With DFT (LDA), we obtain for a two-dimensional (2D) nanosheet of CdI2-type FeCl2 (2-layer) a near-Fermi-level density of states (DOS, window half-width ≈ 0.2 eV) of 0.934 states/eV per atom, a spin polarization around the Fermi energy of -100 % and a highest spin magnetic moment among all atomic sites of 3.378 μB.

Calculations on tetragonal ordered Hf0.5Ti0.5N(110) (P4/mmm) (film thickness 6.5 Å) with DFT (r2SCAN) yield a near-Fermi-level density of states (DOS, window half-width ≈ 0.2 eV) of 0.416 states/eV per atom.

Calculations on the (010) surface of CoFe (Cmme) (4.0 Å film) with revPBE yield a near-Fermi-level density of states (DOS, window half-width ≈ 0.2 eV) of 0.908 states/eV per atom, a spin polarization around the Fermi energy of -70.53 % and a highest spin magnetic moment among all atomic sites of 2.831 μB.

With DFT (LDA), we obtain for orthorhombic WMo2 (Cmmm) a near-Fermi-level density of states (DOS, window half-width ≈ 0.2 eV) of 0.540 states/eV per atom.

With DFT-PBEsol, we obtain for a (0001) thin film of TaSi2 (approx. thickness 9 Å, As instead of the outermost Si) a near-Fermi-level density of states (DOS, window half-width ≈ 0.2 eV) of 0.325 states/eV per atom.

With DFT-PBE, we obtain for tetragonal CaLi2(100) (I4/mmm) (film thickness 5.7 Å) a near-Fermi-level density of states (DOS, window half-width ≈ 0.2 eV) of 0.989 states/eV per atom.

With DFT (r2SCAN), we obtain for orthorhombic ordered W0.5Mo0.5N(100) (Imm2) (film thickness 4.3 Å) a near-Fermi-level density of states (DOS, window half-width ≈ 0.2 eV) of 0.661 states/eV per atom.

With DFT-PBE, we obtain for the (101) surface of RhPb2 (I4/mcm) (11.0 Å film) a near-Fermi-level density of states (DOS, window half-width ≈ 0.2 eV) of 0.628 states/eV per atom.

With DFT-PBEsol, we obtain for a (110) thin film of NiAl (approx. thickness 14 Å, Ti instead of the outermost Al) a near-Fermi-level density of states (DOS, window half-width ≈ 0.2 eV) of 0.556 states/eV per atom.

With DFT-PBE, we obtain for monoclinic RuNiGe2(100) (P21) (film thickness 14.3 Å) a near-Fermi-level density of states (DOS, window half-width ≈ 0.2 eV) of 0.467 states/eV per atom.

Calculations on L12 PtNi3(111) (film thickness 8.4 Å) with DFT (r2SCAN) yield a near-Fermi-level density of states (DOS, window half-width ≈ 0.2 eV) of 0.947 states/eV per atom, a spin polarization around the Fermi energy of -74.60 % and a highest spin magnetic moment among all atomic sites of 0.972 μB.

Calculations on B20 PtAl(001) (film thickness 4.9 Å) with DFT (r2SCAN) (remark: doubtful) yield a near-Fermi-level density of states (DOS, window half-width ≈ 0.2 eV) of 0.362 states/eV per atom.

Calculations on the (110) surface of IrO2 (P42/mnm) (9.6 Å film) with RPBE yield a near-Fermi-level density of states (DOS, window half-width ≈ 0.2 eV) of 0.704 states/eV per atom.

With RPBE, we obtain for a (010) film of IrNiSi2 (about 12 Å thick (on the ordered crystal's own axes)) a near-Fermi-level density of states (DOS, window half-width ≈ 0.2 eV) of 0.354 states/eV per atom.

Calculations on orthorhombic Ir2Pd3(001) (Immm) (film thickness 20.3 Å) with vdW-DF-cx yield a near-Fermi-level density of states (DOS, window half-width ≈ 0.2 eV) of 1.432 states/eV per atom.

With WC, we obtain for trigonal Ba2TiNbS6 (P-3m1) a near-Fermi-level density of states (DOS, window half-width ≈ 0.2 eV) of 0.112 states/eV per atom.

With DFT-PBE, we obtain for the (100) surface of MnP-type MoAs (Pnma) (9.1 Å film) a near-Fermi-level density of states (DOS, window half-width ≈ 0.2 eV) of 0.806 states/eV per atom.

Calculations on monoclinic Mn2AlSb(001) (P21) (film thickness 4.9 Å) with DFT-PBE yield a near-Fermi-level density of states (DOS, window half-width ≈ 0.2 eV) of 0.611 states/eV per atom, a spin polarization around the Fermi energy of -40.87 % and a highest spin magnetic moment among all atomic sites of 3.161 μB.

With DFT (r2SCAN), we obtain for the (11-20) surface of AlTaCSi (R3m) (9.1 Å film) a near-Fermi-level density of states (DOS, window half-width ≈ 0.2 eV) of 0.309 states/eV per atom.

With DFT (LDA), we obtain for rhombohedral Ca2N (R-3m) a near-Fermi-level density of states (DOS, window half-width ≈ 0.2 eV) of 0.306 states/eV per atom and an average band velocity magnitude at EF of 4.538 10⁵ m/s.

Calculations on the (001) surface of Co2Ni3 (Immm) (6.1 Å film) with DFT (LDA) yield a near-Fermi-level density of states (DOS, window half-width ≈ 0.2 eV) of 1.255 states/eV per atom, a spin polarization around the Fermi energy of -75.29 % and a highest spin magnetic moment among all atomic sites of 1.844 μB.

With WC, we obtain for B20 NiSi(001) (film thickness 4.5 Å) a near-Fermi-level density of states (DOS, window half-width ≈ 0.2 eV) of 0.390 states/eV per atom.

Calculations on the (001) surface of Fe4Co (I4/mmm) (14.1 Å film) with DFT-PBEsol yield a near-Fermi-level density of states (DOS, window half-width ≈ 0.2 eV) of 1.010 states/eV per atom and a highest spin magnetic moment among all atomic sites of 2.889 μB.

Calculations on orthorhombic PtSn4(110) (Ccce) (film thickness 8.4 Å) with WC yield a near-Fermi-level density of states (DOS, window half-width ≈ 0.2 eV) of 0.486 states/eV per atom.

With DFT-PBE, we obtain for rhombohedral MoCoNiSi3(11-20) (R3m) (film thickness 7.5 Å) a near-Fermi-level density of states (DOS, window half-width ≈ 0.2 eV) of 0.622 states/eV per atom.

Calculations on the (001) surface of MoP4 (C2/c) (8.1 Å film) with DFT-PBEsol yield a near-Fermi-level density of states (DOS, window half-width ≈ 0.2 eV) of 0.373 states/eV per atom.

Calculations on tetragonal Co2NiAl (I4/mmm) with DFT-PBE yield a near-Fermi-level density of states (DOS, window half-width ≈ 0.2 eV) of 1.213 states/eV per atom, an average band velocity magnitude at EF of 2.232 10⁵ m/s, a spin polarization around the Fermi energy of -69.69 % and a highest spin magnetic moment among all atomic sites of 1.282 μB.

Calculations on Ir with DFT (r2SCAN) yield a near-Fermi-level density of states (DOS, window half-width ≈ 0.2 eV) of 0.888 states/eV per atom and an average band velocity magnitude at EF of 8.114 10⁵ m/s.

With DFT-PBE, we obtain for orthorhombic HfMoSi(010) (Pnma) (film thickness 6.9 Å) a near-Fermi-level density of states (DOS, window half-width ≈ 0.2 eV) of 0.584 states/eV per atom.

Calculations on the (110) surface plane of gupeiite (Fe3Si) (film thickness 7.9 Å) with DFT-PBE yield a near-Fermi-level density of states (DOS, window half-width ≈ 0.2 eV) of 0.916 states/eV per atom, a spin polarization around the Fermi energy of -32.94 % and a highest spin magnetic moment among all atomic sites of 2.613 μB.

Calculations on trigonal NiTeSe (P3m1) with DFT (LDA) yield a near-Fermi-level density of states (DOS, window half-width ≈ 0.2 eV) of 0.474 states/eV per atom and an average band velocity magnitude at EF of 5.544 10⁵ m/s.

With DFT-PBEsol, we obtain for trigonal TiCrSb2(11-20) (P-3m1) (film thickness 4.0 Å) a near-Fermi-level density of states (DOS, window half-width ≈ 0.2 eV) of 1.158 states/eV per atom, a spin polarization around the Fermi energy of 46.32 % and a highest spin magnetic moment among all atomic sites of 2.812 μB.